Calculated properties

Task: estimate the r²SCAN result for an ordered alloy with Al on 1 of 8 In sites in InP [F-43m] (neutral In7AlP8 cell of symmetry F-43m) (remark: good to about 1 Å³).
Answer: ΔV per Al atom vs. the undoped host -11.7 Å^3